Simulation summary

Q: What does r2SCAN+rVV10 give for an isolated slab with 6 metal-atom layers built from bulk ferroelectric Pca21 Hf₀.₅Zr₀.₅O₂ in the (001) orientation (polar axis c, Hf and Zr in alternate planes, 1×2 cell, with 2 × (OH⁻ added on the positive face and H⁺ added on the negative face), doped with 1 Y for Hf and 1 interstitial H per 53 Å² cell, dopants in the outermost cation layer at the polarization's positive face) (remark: not checked against measurements; includes a lasting rearrangement of the host; sensitive to the arrangement of H)?
A: The change in E_vac(positive polar face) − E_vac(negative polar face) due to doping is -0.52 eV.